DFT results

crystal & space group & system & functional & remark & result & expt. \\
\hline
2H-SiC & P6$_3$mc, no. 186 & - & PBEsol & - & calculated widest band gap in the vicinity of the Fermi level 2.116 eV; calculated energy gap between occupied and unoccupied states 2.116 eV & band gap = 3.3 eV (2H, indirect) \\
ZnAu$_2$Sc (110) & Fm$\bar{3}$m, no. 225 & 6.9 Å film & PBEsol & - & calculated energy gap 0.00 eV & - \\
HfMgO$_3$ & R$\bar{3}$, no. 148 & neutral Hf$_{i}$ center, 40-atom cell & r2SCAN+D3(BJ) & - & calculated widest band gap in the vicinity of the Fermi level 4.203 eV; calculated energy gap between occupied and unoccupied states 0.000 eV & - \\
Mg4Rh5Ge & P4/mmm & - & HSE06 & doubtful: it includes the strain energy of another functional's geometry & formation energy per atom -0.69 eV atom⁻¹ & - \\
Pb2SnSTe2 & P-3m1 & (11-20) surface, 8.8 Å film & HSEsol & - & calculated energy gap 1.19 eV & - \\
SnGe14C & P3m1 & neutral Sn vacancy, 64-atom cell, from the pure elements & PET-MAD-S 1.6 (machine-learned potential) & - & E$_f$ 1.34 eV & - \\
Na$_2$CsAs & Pmmn, no. 59 & neutral V$_{Na}$ center, 32-atom cell, from the pure elements & HSE06 & doubtful: it includes the strain energy of another functional's geometry & E$_f$ 1.29 eV & - \\
PtHfGe & Pnma, no. 62 & neutral V$_{Ge}$ center, 24-atom cell & r2SCAN & - & average outward relaxation of the first-neighbor shell around the defect -0.137 angstrom; largest displacement of a host atom 0.252 angstrom & - \\
ZnCo$_2$V$_2$ & P4/mbm, no. 127 & - & MACE-MPA-0 (machine-learned potential) & - & arithmetic mean of the Voigt and Reuss shear moduli 58.78 GPa; VRH Young's modulus 157.7 GPa; C11 243.9 GPa; C12 159.3 GPa; C13 115.4 GPa; C33 228.8 GPa & - \\
SrAuO2 & R-3m & - & WC & - & V/N 19.3 Å³/atom & - \\
MoSi2-type AlAu$_2$ (100) & - & 11.7 Å film & WC & - & density of states within about 0.2 eV of the Fermi energy 0.277 states/eV per atom & - \\
Ni$_4$Ti$_5$P$_4$ & P$\bar{1}$, no. 2 & - & r2SCAN & - & density of states within about 0.4 eV of the Fermi energy 0.655 states/eV per atom & - \\
rhombohedral beta-CuCNS & - & Ru$_{Cu}$ center, 1 in 8 & r2SCAN & - & a-axis length 3.810 angstrom; c-axis lattice parameter 16.43 angstrom; ⟨d$_{NN}$⟩ at the dopant site 2.035 angstrom; ΔV/V (per-atom volumes) 1.456 % & - \\
Ru4Ir & R-3m & - & PBEsol & - & formation energy per atom 0.06 eV atom⁻¹ & - \\
ScSeS (110) & C2/m, no. 12 & 14.5 Å film & r2SCAN+SOC & - & E$_{vac}$ − E$_{CBM}$ 3.50 eV & - \\
TaVN & P3m1 & neutral N interstitial, 27-atom cell, from the pure elements & PET-OMat-S (machine-learned potential) & - & E$_f$ -1.03 eV & - \\
CoSc (110) & Pm$\bar{3}$m, no. 221 & 10.9 Å film & PBEsol & doubtful & surface energy γ 2.01 J/m² & - \\
KLiCu2Br4 & I222 & - & PBEsol & - & V/N 26.8 Å³/atom & - \\
Fe$_2$LaSi & R3m, no. 160 & neutral V$_{Fe}$ center (site 2 of 2), 32-atom cell & r2SCAN+rVV10 & - & density of states within about 0.4 eV of the Fermi energy 0.719 states/eV per atom; spin polarization P close to the Fermi level -27.30 %; maximum site-projected spin moment 2.617 μ_B & - \\
cubic ZnS & - & B incorporated on the Zn sublattice, site fraction 1/27 & r2SCAN+D3(BJ)-ATM & doubtful & total magnetic moment per cell 0.250 μ_B; maximum site-projected spin moment 0.042 μ_B & - \\
NiMo$_2$W$_3$ (010) & Amm2, no. 38 & 9.7 Å film & r2SCAN & - & surface energy γ 3.29 J/m² & - \\
TaHf$_3$Se$_8$ & P$\bar{3}$m1, no. 164 & neutral O$_{i}$ center, 36-atom cell, from the pure elements & SevenNet-l3i5 (machine-learned potential) & doubtful: it includes the strain energy of another functional's geometry & E$_f$ -1.94 eV & - \\
GaCu$_7$Si$_2$ (100) & I4/mmm, no. 139 & 4.0 Å film & HSE06 & - & calculated energy gap 0.00 eV & - \\
La2Pd6Zn & P-3m1 & (10-10) surface, 9.9 Å film & PBEsol & - & density of states within about 0.2 eV of the Fermi energy 0.372 states/eV per atom & - \\
TiPd2In & Fm-3m & (110) surface, 4.5 Å film & optB88-vdW & doubtful: it includes the strain energy of another functional's geometry & surface energy γ 1.29 J/m² & - \\
WNb (010) & Cmmm, no. 65 & 11.3 Å film & PBEsol & - & WF 4.69 eV & - \\
Bi$_2$SrLi$_4$ & R$\bar{3}$m, no. 166 & - & HSE06 & - & calculated energy gap 0.96 eV & - \\
Si$_2$C & I$\bar{4}$m2, no. 119 & - & r2SCAN & - & density of states within about 0.2 eV of the Fermi energy 0.112 states/eV per atom & - \\
In$_2$MoSbO$_8$ & Cmmm, no. 65 & neutral V$_{O}$ center (next to 2 In and 1 Sb), 24-atom cell, from the pure elements & LDA & not the ground state; doubtful: it includes the strain energy of another functional's geometry & E$_f$ 2.83 eV & - \\
Y$_2$N (10$\bar{1}$1) & R$\bar{3}$m, no. 166 & 8.9 Å film & r2SCAN & - & mean nearest-neighbor separation 2.369 angstrom; extent of the slab's atomic coordinates along the surface normal 7.493 angstrom; shortest interatomic distance d$_{min}$ 2.313 angstrom & - \\
AgPd$_2$Sb & Fm$\bar{3}$m, no. 225 & - & PBEsol & - & V/N 16.7 Å³/atom & - \\
AgNCO & P2$_1$/m, no. 11 & Bi$_{C}$ center, 1 in 8 & r2SCAN & - & calculated widest band gap in the vicinity of the Fermi level 1.424 eV; calculated energy gap between occupied and unoccupied states 1.006 eV & - \\